First-principles data

compound  symmetry  system  theory  remark  result
amorphous In-Ga-Zn oxide (In:Ga:Zn = 3:1:1)  -  O atom (bonded to 3 In and 1 Ga; 3.11 Å from the defect) at an O vacancy holding two H (charge +2; as one H on metal and a hydroxyl; the missing O was bonded to 4 In; nearest metals In at 2.1 Å, In at 2.5 Å, In at 2.6 Å, In at 3.1 Å and In at 3.7 Å)  r2SCAN  not checked against measurements; a learned potential made the glass; without the cell's charged background, about 0.2 eV higher per unit of positive charge; with the core hole its sign may differ  initial-state O 1s core-level shift (CLS) from the mean O binding energy in the defect-free film 0.50 eV; O 1s BE shift (initial state only, same atom, defective minus pristine) -0.05 eV
molybdenum (Mo)  Im$\bar{3}$m, cubic  H–H interstitial–interstitial complex, 108 atoms in the defect-free supercell  RPBE on rescaled r2SCAN geometries  not checked against measurements  binding energy of the lowest-energy configuration found (positive = attractive) 0.029 eV
amorphous 1:4:1 indium-gallium-zinc oxide  -  O atom (bonded to 2 In and 1 Ga at 1.94 to 2.12 Å), pristine structure from quench run 5  LAK on r2SCAN geometries  such values missed their lab check; a learned potential made the glass  ¹⁷O NMR quadrupolar coupling parameter C_Q 3.49 MHz
anatase TiO$_{2}$ (I41/amd) with a 3.12% H fraction on the O sublattice (1.8×10²¹ cm⁻³)  -  periodically repeated neutral dopants, lattice constants fixed at the undoped r2SCAN values, no SOC  TASK on r2SCAN geometries  the same calculation in HSE06 missed its lab check  electron Drude effective mass 1.29 m_e; ħω_p 1.40 eV
Be/Ti co-doped zinc-blende AlN (8.33% Be and 8.33% Ti, as fractions of cation sites)  -  σ = 0, single SQS configuration, Al$_{40}$Be$_{4}$Ti$_{4}$N$_{48}$  r2SCAN+rVV10  not checked against measurements  a 4.357 Å
a-In-Zn-O (cation ratio In:Zn = 1:2)  -  O atom (neighbours Zn at 2.00 Å (which has 4 O), In at 2.12 Å (5 O), In at 2.17 Å (5 O), In at 2.42 Å (6 O); 2.68 Å from the defect) at an O vacancy (charge +2; the missing O was bonded to 2 In and 2 Zn; nearest metals Zn at 2.2 Å, Zn at 2.7 Å, In at 2.8 Å, In at 3.0 Å and Zn at 3.1 Å)  r2SCAN  not checked against measurements; a learned potential made the glass; without the cell's charged background, about 0.2 eV higher per unit of positive charge; with the core hole its sign may differ  initial-state O 1s core-level shift (CLS) from the mean O binding energy in the defect-free film 0.08 eV; O 1s BE shift (initial state only, same atom, defective minus pristine) 0.56 eV
α-cristobalite SiO2(101) with 4.9 single silanols per nm²  -  band of the O-H stretch of weakly hydrogen-bonded OH bonded to Si (the higher in wavenumber of 2 such; 3 modes per cell) at the reacting site after the step O-SiMe3* + [AlMe2(OiPr)]2 → O-Al2Me3(OiPr)2* + SiMe4 (earlier: SiMe3(NMe2) binds at O-H and loses NMe2 as HNMe2), 1.6 nm² cell  r2SCAN+rVV10  the product may have lower forms  bond length averaged over the stretching bonds 0.965 Å; longitudinal Cartesian force constant between the bonded atoms 48.4 eV/Å²; H-bond length, H to C or O 2.44 Å
cluster of 3 Al atoms on the bare InP(110) surface  -  lowest-lying isomer found, unreacted with the support  r2SCAN+rVV10  this method missed its lab check; may include a change of the surface itself; the intact adatom is only metastable; the flat form isn't level  island binding energy per atom with respect to well-separated adatoms (> 0 if bound) 0.29 eV; E_(N−1) + E$_{1}$ − E$_{N}$ (adsorbed clusters and isolated adatom) 0.64 eV
a-In-Ga-O (cation ratio In:Ga = 3:1)  -  H atom (neighbours Ga at 1.56 Å (which has 3 O), In at 2.30 Å (5 O); nearest O at 2.67 and 2.69 Å) at an O vacancy holding one H (charge -1; as H on metal; the missing O was bonded to 2 In and 2 Ga; nearest metals Ga at 1.8 Å, In at 2.3 Å, In at 2.6 Å, Ga at 3.4 Å and Ga at 3.5 Å)  r2SCAN  such values missed their lab check, which had only other elements; a learned potential made the glass; the structure isn't a minimum in HSE06; it may ionize in a larger cell; metals trap two of the electrons, and in HSE06 such forms are almost never as stable as charge +1; includes a lasting rearrangement of the glass  ²H QCC (C_Q) 0.080 MHz; EFG asymmetry parameter η 0.16
parallel bilayer MoSi$_{2}$N$_{4}$ sliding AbBcBbA BcCaCcB → AbBcBbA CaAbAaC (sites lettered from the bottom, anions in capitals)  -  under 8 GPa of vertical compressive stress, atomic planes lettered upward, capitals mark anions  r2SCAN+rVV10  this method missed its lab check  shear domain wall thickness in the FK model 4.12 nm
amorphous 1:3:6 indium-gallium-zinc oxide  -  Zn atom (bonded to 4 O at 2.00 to 2.19 Å), pristine structure from quench run 5  LAK on r2SCAN geometries  such values missed their lab check; a learned potential made the glass  ⁶⁷Zn C_Q 19.6 MHz
wet-etch step in which water cleaves the Y-O bond of Y(OH)$_{2}$(H$_{2}$O)-OSi(OH)$_{3}$ (cluster model of Y silicate)  -  extra explicit H2O: 3, medium: pure water, reaction: hydrolysis  ωB97M-V/SMD//B3LYP-D4  this method missed its lab check; includes the metal's uptake of water; the metal may hold too few waters; forms with a further bridge, which can be much lower, were left out  E$_{el}$(TS) − ΣE_el(isolated reactants) for Y–O cleavage -74.0 kJ/mol
gas-phase ligand exchange between Ti(CH$_{3}$)Cl$_{3}$ and Al(N(CH$_{3}$)$_{2}$)3 to form Ti(N(CH$_{3}$)$_{2}$)(CH$_{3}$)Cl$_{2}$ and Al(N(CH$_{3}$)$_{2}$)2Cl  -  -  collision theory for hard spheres 5 Å across  not checked against measurements; no saddle was found, and the real rate may be far lower  log10 of an upper limit on the rate constant (cm³ molecule⁻¹ s⁻¹) at 100 °C in the high-pressure limit -9.6; log10 of an upper limit on the rate constant (cm³ molecule⁻¹ s⁻¹) at 200 °C in the high-pressure limit -9.6; log10 of an upper limit on the rate constant (cm³ molecule⁻¹ s⁻¹) at 300 °C in the high-pressure limit -9.5; log10 of an upper limit on the rate constant (cm³ molecule⁻¹ s⁻¹) at 400 °C in the high-pressure limit -9.5
β-Ga2O3  C2/m  Fe on Ga's site next to Zn on Ga's site, charge 0, spin 2, on the Ga site with 4 O at a mean 1.84 Å and the Ga site with 6 O at a mean 2.00 Å, about C1 symmetry, nucleus: Fe with 6 O at 1.75 to 2.13 Å, part of the defect and with the most spin  PBEsol on HSE06 geometries  -  site spin magnetisation (Voronoi-cell integration) 3.154 electrons
Sb2Te3  -  recoiling Te atom, tetradymite structure, bonded to 3 Sb, 140-atom cell at 0 K, at r2SCAN+rVV10's lattice, kicked along [-0.48 1 -0.52 -0.01], 46° from pointing at a bonded neighbour, on a line that passes 0.2 Å from the Te atom 4.3 Å ahead, one trajectory after a recoil of 14.3 eV  HSE06 on r2SCAN geometries  not checked against measurements  trajectory's peak potential energy above that of the defect-free crystal 9.36 eV
V_N–H complex near the Al$_{2}$O$_{3}$/GaN(0001) interface  -  N-face GaN(000$\bar{1}$)/Al$_{2}$O$_{3}$, interface no. 2, 6.2 Å on the GaN side  HISS  one site in one model; shallow levels aren't counted; the passivant doesn't stay bonded at the defect  equilibrium trap charge state with the Fermi level at E$_{v}$ of GaN 2 e; stable defect charge state at E$_{F}$ = E$_{C}$ of GaN 0.00 e